First-principles data

Calculations on Fe$_4$Ni$_5$Pt$_4$ (I4/m) with DFT-r2SCAN yield a bare plasma frequency ω$_{pl}$ of 4.66 eV, an rms electron group velocity at E$_F$ of 4.72 ×10⁵ m/s, a ρλ of 14.4 ×10⁻¹⁶ Ω m², a min. plasma freq. of 4.56 eV, a maximum plasma energy ħω_p of 4.86 eV and a ρ × λ (best axis) of 10.8 ×10⁻¹⁶ Ω m². Calculations on La$_2$NiRhSi$_4$ (Amm2) with DFT-r2SCAN yield a bare plasma frequency ω$_{pl}$ of 2.72 eV, an rms electron group velocity at E$_F$ of 3.27 ×10⁵ m/s, a ρλ of 24.8 ×10⁻¹⁶ Ω m², a min. plasma freq. of 2.49 eV, a maximum plasma energy ħω_p of 2.92 eV and a ρ × λ (best axis) of 21.2 ×10⁻¹⁶ Ω m². Calculations on VNiP (P-62m) with DFT-r2SCAN yield a bare plasma frequency ω$_{pl}$ of 1.93 eV, an rms electron group velocity at E$_F$ of 1.51 ×10⁵ m/s, a ρλ of 21.2 ×10⁻¹⁶ Ω m², a min. plasma freq. of 1.42 eV, a maximum plasma energy ħω_p of 2.67 eV and a ρ × λ (best axis) of 11.5 ×10⁻¹⁶ Ω m². Calculations on ZrNiRhGa (I-4m2) with DFT-r2SCAN yield a bare plasma frequency ω$_{pl}$ of 1.85 eV, an rms electron group velocity at E$_F$ of 3.08 ×10⁵ m/s, a ρλ of 48.4 ×10⁻¹⁶ Ω m², a min. plasma freq. of 1.58 eV, a maximum plasma energy ħω_p of 2.29 eV and a ρ × λ (best axis) of 31.6 ×10⁻¹⁶ Ω m². Calculations on Mn2CuAl (P4mm) with DFT-r2SCAN yield a bare plasma frequency ω$_{pl}$ of 4.07 eV, an rms electron group velocity at E$_F$ of 4.63 ×10⁵ m/s, a ρλ of 15.1 ×10⁻¹⁶ Ω m², a min. plasma freq. of 3.47 eV, a maximum plasma energy ħω_p of 4.34 eV and a ρ × λ (best axis) of 14.6 ×10⁻¹⁶ Ω m². With DFT-r2SCAN, we obtain for CaMg$_2$Al$_2$ (I4/mmm) a bare plasma frequency ω$_{pl}$ of 5.13 eV, an rms electron group velocity at E$_F$ of 7.42 ×10⁵ m/s, a ρλ of 14.7 ×10⁻¹⁶ Ω m², a min. plasma freq. of 3.79 eV, a maximum plasma energy ħω_p of 5.68 eV and a ρ × λ (best axis) of 12.1 ×10⁻¹⁶ Ω m². Calculations on Pd$_4$Au$_3$In (I4/mmm) with DFT-r2SCAN yield a bare plasma frequency ω$_{pl}$ of 4.44 eV, an rms electron group velocity at E$_F$ of 8.36 ×10⁵ m/s, a ρλ of 22.4 ×10⁻¹⁶ Ω m², a min. plasma freq. of 4.35 eV, a maximum plasma energy ħω_p of 4.62 eV and a ρ × λ (best axis) of 21.4 ×10⁻¹⁶ Ω m². Calculations on ScMgSn (P63/mmc) with DFT-r2SCAN yield a bare plasma frequency ω$_{pl}$ of 3.42 eV, an rms electron group velocity at E$_F$ of 4.78 ×10⁵ m/s, a ρλ of 22.0 ×10⁻¹⁶ Ω m², a min. plasma freq. of 2.84 eV, a maximum plasma energy ħω_p of 4.36 eV and a ρ × λ (best axis) of 15.6 ×10⁻¹⁶ Ω m².